Computed values

SrSc2HfO6 (P-3m1)
functional: PBEsol
calculated band gap: 3.27 eV

Ba2ZnCuP2 (P-6m2)
functional: LDA
calculated band gap: 0.00 eV

AuLi4 (I4/mmm)
functional: HSE06
calculated band gap: 0.00 eV

NbB2 (I41/amd)
functional: r2SCAN
calculated band gap: 0.00 eV
measured: NbB2 (phase not stated): band gap 0 eV (metallic, no gap)

Ge5Si3 (Cm)
functional: HSE06
calculated band gap: 1.07 eV

Nb2TiNi (P4mm)
functional: HSE06
calculated band gap: 0.00 eV

MoWAu8 (Cmmm)
functional: r2SCAN+rVV10
calculated band gap: 0.00 eV

CaWS4 (I4_1/a)
functional: PBEsol
calculated band gap: 0.79 eV